First-principles data

Compound & Theory & Remark & Result \\
\hline
isolated Mo adatom on Co(0001) whose top layer contains Zr at a fraction of 1/4 & transition-state theory on r2SCAN+rVV10 with RPBE's prefactor & not checked against measurements; functionals disagree on its spin; the added element's arrangement is assumed & hop frequency per pathway in the easiest direction at 25 °C 0.062 s⁻¹; hop frequency per pathway in the easiest direction at 100 °C 38 s⁻¹; hop frequency per pathway in the easiest direction at 250 °C 56000 s⁻¹; hop frequency per pathway in the easiest direction at 400 °C 3.2e+06 s⁻¹ \\
single Pt adatom on a pseudomorphic Pt monolayer on W(110) & transition-state theory on RPBE with r2SCAN+rVV10's prefactor & not checked against measurements; the added element's arrangement is assumed & hop frequency per pathway in the easiest direction at 25 °C 2.2e+06 s⁻¹; hop frequency per pathway in the easiest direction at 100 °C 3.1e+07 s⁻¹; hop frequency per pathway in the easiest direction at 250 °C 6.2e+08 s⁻¹; hop frequency per pathway in the easiest direction at 400 °C 3.3e+09 s⁻¹ \\
a single Au adatom on two layers of pseudomorphic Au on Ru(0001) & transition-state theory on r2SCAN+rVV10 & not checked against measurements; the adatom is metastable, as it's lower once it enters or rearranges the surface; the added element's arrangement is assumed; the prefactor is assumed, and may be tenfold off & hop frequency per pathway in the easiest direction at 25 °C 2.2e+11 s⁻¹ \\
single Mo adatom on the Mo_0.75Cu_0.25 surface alloy on Mo(110) (alloyed in the top layer only) & transition-state theory on r2SCAN+rVV10 & not checked against measurements; the added element's arrangement is assumed & hop frequency per pathway in the easiest direction at 25 °C 0.0014 s⁻¹; hop frequency per pathway in the easiest direction at 100 °C 1.5 s⁻¹; hop frequency per pathway in the easiest direction at 250 °C 4600 s⁻¹; hop frequency per pathway in the easiest direction at 400 °C 380000 s⁻¹ \\
single Rh adatom on the Rh_0.75Ni_0.25 surface alloy on Rh(111) (alloyed in the top layer only) & transition-state theory on PBEsol & not checked against measurements; functionals disagree on its spin; the added element's arrangement is assumed & hop frequency per pathway in the easiest direction at 25 °C 1.1e+08 s⁻¹; hop frequency per pathway in the easiest direction at 100 °C 8.1e+08 s⁻¹; hop frequency per pathway in the easiest direction at 250 °C 8.3e+09 s⁻¹; hop frequency per pathway in the easiest direction at 400 °C 3e+10 s⁻¹ \\
one Cu ad-atom on Cu(111) covered by 1.0 ML of pseudomorphic Zn & transition-state theory on r2SCAN+rVV10 & not checked against measurements; the added element's arrangement is assumed; only a scale, as the barrier is under 3 kT & hop frequency per pathway in the easiest direction at 25 °C 1e+12 s⁻¹; hop frequency per pathway in the easiest direction at 100 °C 1.2e+12 s⁻¹; hop frequency per pathway in the easiest direction at 250 °C 1.3e+12 s⁻¹; hop frequency per pathway in the easiest direction at 400 °C 1.4e+12 s⁻¹ \\
single Cu adatom on Ir(111) with both in-plane lattice constants reduced by 1.5% & transition-state theory on RPBE with r2SCAN+rVV10's prefactor & not checked against measurements; only a scale, as the barrier is under 3 kT & hop frequency per pathway in the easiest direction at 250 °C 1.2e+11 s⁻¹; hop frequency per pathway in the easiest direction at 400 °C 2.4e+11 s⁻¹ \\
individual Ag adatom on the bare Ta-terminated (0001) face of θ-phase TaN & transition-state theory on r2SCAN+rVV10 with rev-vdW-DF2's prefactor & this method missed its lab check on barriers; the slab's magnetism may be an artefact; only a scale, as the barrier is under 3 kT & hop frequency per pathway in the easiest direction at 400 °C 1e+11 s⁻¹ \\
single Mo adatom on Ta(110) with both in-plane lattice constants reduced by 1.5% & transition-state theory on PBEsol with r2SCAN+rVV10's prefactor & not checked against measurements & hop frequency per pathway in the easiest direction at 25 °C 540 s⁻¹; hop frequency per pathway in the easiest direction at 100 °C 48000 s⁻¹; hop frequency per pathway in the easiest direction at 250 °C 8.2e+06 s⁻¹; hop frequency per pathway in the easiest direction at 400 °C 1.4e+08 s⁻¹ \\
lone Ce ad-atom on Ag(111) & transition-state theory on PBEsol with r2SCAN+rVV10's prefactor & the same calculation in r2SCAN+rVV10 missed its lab check on barriers; only a scale, as the barrier is under 3 kT & hop frequency per pathway in the easiest direction at 25 °C 3.4e+11 s⁻¹; hop frequency per pathway in the easiest direction at 100 °C 4.1e+11 s⁻¹; hop frequency per pathway in the easiest direction at 250 °C 5.1e+11 s⁻¹; hop frequency per pathway in the easiest direction at 400 °C 5.8e+11 s⁻¹ \\
Ru monomer on the bare TiN(111) surface with Ti termination & transition-state theory on RPBE with rev-vdW-DF2's prefactor & the same calculation in r2SCAN+rVV10 missed its lab check on barriers; the program warned about an electronic state; the slab's magnetism may be an artefact & hop frequency per pathway in the easiest direction at 25 °C 1.5e+08 s⁻¹; hop frequency per pathway in the easiest direction at 100 °C 1e+09 s⁻¹; hop frequency per pathway in the easiest direction at 250 °C 8.7e+09 s⁻¹; hop frequency per pathway in the easiest direction at 400 °C 2.9e+10 s⁻¹ \\
single Ru adatom on graphene under 3% of biaxial tension & transition-state theory on r2SCAN+rVV10 & this method missed its lab check on barriers & hop frequency per pathway in the easiest direction at 25 °C 470 s⁻¹; hop frequency per pathway in the easiest direction at 100 °C 55000 s⁻¹; hop frequency per pathway in the easiest direction at 250 °C 1.2e+07 s⁻¹; hop frequency per pathway in the easiest direction at 400 °C 2.5e+08 s⁻¹ \\
lone Si ad-atom on Al(111) & transition-state theory on RPBE with r2SCAN+rVV10's prefactor & the same calculation in r2SCAN+rVV10 missed its lab check on barriers; only a scale, as the barrier is under 3 kT & hop frequency per pathway in the easiest direction at 25 °C 5.5e+11 s⁻¹; hop frequency per pathway in the easiest direction at 100 °C 8.4e+11 s⁻¹; hop frequency per pathway in the easiest direction at 250 °C 1.4e+12 s⁻¹; hop frequency per pathway in the easiest direction at 400 °C 1.8e+12 s⁻¹ \\
single In adatom on monolayer MoS$_{2}$ & transition-state theory on PBEsol with r2SCAN+rVV10's prefactor & the same calculation in r2SCAN+rVV10 missed its lab check on barriers & hop frequency per pathway in the easiest direction at 25 °C 7.7e+10 s⁻¹ \\